| Formula | Space group | Functional | Average electron effective mass [m_e] |
|---|---|---|---|
| C14H18Br2N2O2 | P21/c, #14 | r²SCAN+rVV10 | 1.80 |
| IrSbSe | Pca21, #29 | r2SCAN | 0.71 |
| K2CuSbCl6 | P1, #1 | r²SCAN+rVV10 | 0.88 |
| Cs2Ag2ZrS4 | C222, #21 | r²SCAN+rVV10 | 0.61 |
| NaYSnCl6 | P-31c, #163 | r²SCAN+rVV10 | 1.30 |
| NbHS2 | R3m, #160 | r²SCAN+rVV10 | 0.79 |
| SbN2F5 | Immm, #71 | r²SCAN+rVV10 | 1.30 |
| NaCaOF | P4/mmm, #123 | r2SCAN | 0.49 |